DFT results

[LDA] titanium monoaluminide (TiAl) [#166]: average volume per atom = 16 Å³ per atom
[GGA-PBEsol] Be3Ti [R-3m], +0.8% uniaxial strain along [11-20]: average volume per atom = 10 Å³ per atom
[PBE+D3(BJ)] WMo3S6Se2 [Cm], +3% biaxial strain in the (100) plane: average volume per atom = 19 Å³ per atom
[PET-OMat-S (machine-learned potential)] Zr2Si3C5 [#160]: average volume per atom = 13 Å³ per atom